First-principles data

DFT-HSE06 gives a nanosheet of Pt$_2$SnS$_2$Te$_2$Se$_2$ an electron affinity of 4.15 eV.
PBE+U predicts that a neutral Cr vacancy in LiCrTiO4 [Imma] (28-atom cell) has a net spin moment of the cell of 2 μB and a largest spin moment on one atom of 2.128 μB.
DFT-PBEsol gives an O$_{\mathrm{N}}$ center (site 2 of 2) in beta-Si$_3$N$_4$ (with 3.12% oxygen) a calculated widest gap near the Fermi level of 4.053 eV and a calculated gap between filled and empty levels of 0.000 eV. In experiments on undoped Si3N4 (amorphous), the band gap is 5.0 eV (approximate value).
DFT-PBE gives the (100) surface of Co2GeSi [C2/m] (11.6 Å film) a mean distance to the nearest neighbour of 2.324 Å, a distance between the film's outermost nuclei of 10.14 Å and a shortest distance between two atoms of 2.260 Å.
DFT-PBEsol predicts that the (001) surface plane of Ag$_2$Mg [Cmcm] (9.5 Å thick film) (remark: doubtful: the k-mesh, or the interpolation on it, may be too coarse) has a work function of 4.23 eV.
LAK predicts that Nb$_3$TiZr$_2$ [P$\bar{6}$m2] (remark: doubtful: it includes the strain energy of another functional's geometry) has a formation energy of 0.23 eV/atom.
DFT-r2SCAN predicts that the (110) surface plane of PbZn [Pm$\bar{3}$m] (12.9 Å thick film) has a work function of 3.88 eV.
mBJ predicts that GeSiO$_4$ [P2$_1$] has an electron effective mass of 0.77 m_e.
DFT-r2SCAN gives the (11$\bar{2}$0) surface plane of CaSiGe [R3m] (5.8 Å thick film) a density of states within about 0.2 eV of the Fermi level of 0.758 states/eV per atom.
rev-vdW-DF2 gives a P$_{\mathrm{Te}}$ center (site 1 of 3) in VMoSeTe$_3$ [P3m1] (site fraction 1/12) (remark: doubtful: the average over energy may be far from the value at the Fermi level itself, and can even change the other way) a density of states within about 0.4 eV of the Fermi level of 0.514 states/eV per atom.
MACE-MPA-0 (machine-learned potential) predicts that Mg$_4$La$_2$KRbO$_8$ [I4/mmm] has a formation energy of -2.52 eV/atom.
DFT-PBE gives the (11$\bar{2}$0) surface plane of Sn$_2$GeSeTe$_2$ [P3m1] (6.5 Å thick film) an electron affinity of 4.16 eV.
DFT-PBEsol predicts that Na$_3$KH$_4$ [Pm$\bar{3}$m] has a volume of 16.2 Å³/atom.
DFT-r2SCAN gives a V$_{\mathrm{C}}^{0}$ center in GeSiCSn [P6$_3$mc] (32-atom supercell) a density of states within about 0.4 eV of the Fermi level of 0.126 states/eV per atom.
DFT-HSE06 predicts that GeSi$_3$O$_8$ [C2/m] has a calculated band gap of 5.81 eV.
DFT-PBE gives the (010) surface plane of NiPdGe$_2$ [P2$_1$/m] (3.6 Å thick film) a work function of 4.60 eV.
revPBE gives TiSrGeO$_5$ [P2$_1$/c] a calculated widest gap near the Fermi level of 2.957 eV and a calculated gap between filled and empty levels of 2.957 eV.
HSE06@PBE predicts that the (100) surface plane of cotunnite-type CaH$_2$ (14.8 Å thick film) has a calculated band gap of 4.25 eV.
DFT-r2SCAN predicts that HgYCsSe$_3$ [Cmcm] has a hole mass (harmonic mean over directions) of 0.492 m_e.
SevenNet-0 (machine-learned potential) gives Ba2CoCuO6 [P-3m1] a volume of 14.0 Å³/atom.
DFT-PBEsol predicts that the (10$\bar{1}$0) surface plane of Sr$_2$BaO$_3$ [P$\bar{3}$m1] (12.8 Å thick film) has an electron affinity of 1.99 eV.
PW91 gives ZnMg$_3$Se$_4$ [Pm$\bar{3}$m] (remark: doubtful) a density of states within about 0.4 eV of the Fermi level of 0.064 states/eV per atom.
DFT-PBEsol predicts that Sn$_2$CdZnAs$_2$P$_2$ [P1] has a transverse speed of sound in a polycrystal of 2.441 km/s and an elastic Debye temperature of 277.2 K.
revPBE gives a Ta$_{\mathrm{Hf}}$ center in Hf$_2$CO [R$\bar{3}$m] (site fraction 1/14) a density of states within about 0.4 eV of the Fermi level of 0.276 states/eV per atom.
RPBE gives a neutral H interstitial in GaAl2P3 [Imm2] (30-atom cell, from the pure elements) (remark: doubtful: it includes the strain energy of another functional's geometry) a formation energy of 1.98 eV.
DFT-PBE gives Au$_4$Pd [C2/m] a density of states within about 0.2 eV of the Fermi level of 0.323 states/eV per atom.
MACE-MPA-0 (machine-learned potential) predicts that a V$_{\mathrm{Y}}^{0}$ center in YLaO$_3$ [P3m1] (30-atom cell, μ$_i$ = μ$_i$(pure element)) has a formation energy of 9.72 eV.
HSE06@PBE predicts that the (11$\bar{2}$0) surface plane of AlYO$_3$ [R$\bar{3}$c] (10.6 Å thick film) has an ionization potential of 7.74 eV.
DFT-PBEsol gives Y5Ru2 [C2/c] a shortest distance between two atoms of 2.708 Å.
r2SCAN+rVV10 predicts that a V$_{\mathrm{S}}^{0}$ center (site 3 of 4) in PtZr$_3$S$_4$Te$_4$ [Pm] (24-atom supercell) has a density of states within about 0.4 eV of the Fermi level of 0.290 states/eV per atom.
DFT-r2SCAN gives a Ni$_{\mathrm{Pd}}$ center in Al$_2$PdLi [Fm$\bar{3}$m] (with 25% nickel) a lattice constant a of 6.003 Å, a mean distance from the doped site to its 8 nearest neighbours of 2.529 Å and a change in volume per atom of -2.731 %.
DFT-PBE predicts that Sn3Ge3Se3TeS2 [Amm2] (remark: doubtful: the gap is so narrow that the bands may be crossed or inverted) has a calculated band gap of 0.12 eV.